## ordered ZnS₀.₆Se₀.₂Te₀.₂ (R3m), +3% biaxial strain in the (10-10) plane, other dimensions held
DFT-PBEsol results
remark: without LO-TO splitting
top zone-centre optical mode: 305 cm^-1

## CaPtSi (P4/nmm)
MACE-MPA-0 (machine-learned potential) results
remark: without LO-TO splitting
top zone-centre optical mode: 269 cm^-1

## Rb4H2ClBr (P2/m), at 6 GPa
DFT-HSE06 results
remark: without LO-TO splitting
top zone-centre optical mode: 823 cm^-1

## Tl₂ZrCl₄IBr (Cm), +3% biaxial strain in the (001) plane
DFT-PBEsol results
remark: without LO-TO splitting
top zone-centre optical mode: 300 cm^-1